Calculations on WZrS2Te2 (space group Pm) with optB88-vdW yield a density of states within about 0.4 eV of the Fermi level of 0.315 states/eV per atom.
With DFT-PBEsol, we obtain for thallium silver indium hydride (Tl4AgInH8) (space group Cmmm) a density of states within about 0.4 eV of the Fermi level of 0.209 states/eV per atom.
With DFT-PBE, we obtain for Ta3Mo2CrN6 (space group C2/m) (-0.75% biaxial strain in the (001) plane) a density of states within about 0.4 eV of the Fermi level of 0.382 states/eV per atom, an energy relative to the unstrained cell of 2.549 meV/atom and a mean in-plane stress, positive in tension of -4.985 GPa.
Calculations on MoW3Se2Te6 (space group Pm) (-1% biaxial strain in the (001) plane) with PBE+D3(BJ) yield a density of states within about 0.4 eV of the Fermi level of 0.283 states/eV per atom, an energy relative to the unstrained cell of 2.540 meV/atom and a mean in-plane stress, positive in tension of -1.717 GPa.
Calculations on Zr4SiC (space group Imma) with DFT-PBEsol yield a density of states within about 0.4 eV of the Fermi level of 0.656 states/eV per atom.
With DFT-PBE, we obtain for ReBiO4 (space group Cmcm) (-2% uniaxial strain along [001]) a density of states within about 0.4 eV of the Fermi level of 0.228 states/eV per atom.
With DFT-PBE, we obtain for ScBAs2 (space group Cm) (+1.5% biaxial strain in the (001) plane) a density of states within about 0.4 eV of the Fermi level of 0.255 states/eV per atom.
With optB86b-vdW, we obtain for ZrSiCSn (space group P3m1) (on the lattice of PbSiCSn) a density of states within about 0.4 eV of the Fermi level of 0.597 states/eV per atom.
Calculations on rutile VO2 (space group P42/mnm) (no spin) with DFT (LDA) yield a density of states within about 0.4 eV of the Fermi level of 0.782 states/eV per atom.
Calculations on cadmium sulfide (CdS) (space group P-6m2) with PBE+D3(BJ)+SOC (remark: doubtful) yield a density of states within about 0.4 eV of the Fermi level of 0.176 states/eV per atom.
Calculations on ReMo3S5Se3 (space group P3m1) with optB88-vdW yield a density of states within about 0.4 eV of the Fermi level of 0.287 states/eV per atom.
With WC, we obtain for ruthenium zirconium molybdenum nitride (RuZrMo4N6) (space group P3m1) (on the lattice of HfZrMo4N6) a density of states within about 0.4 eV of the Fermi level of 0.567 states/eV per atom.
With PBE+rVV10L, we obtain for strontium chromium nitride (Sr3CrN3) (space group P63/m) (+3% uniaxial strain along [1-100]) a density of states within about 0.4 eV of the Fermi level of 0.259 states/eV per atom.
With rev-vdW-DF2, we obtain for Al2NP (space group P3m1) a density of states within about 0.4 eV of the Fermi level of 0.156 states/eV per atom.
With vdW-DF2, we obtain for Sr5Al9 (space group R-3m) (+2% biaxial strain in the (0001) plane, other dimensions held) a density of states within about 0.4 eV of the Fermi level of 0.450 states/eV per atom.
Calculations on TiNbN2 (space group P2/m) with DFT-PBEsol yield a density of states within about 0.4 eV of the Fermi level of 0.431 states/eV per atom.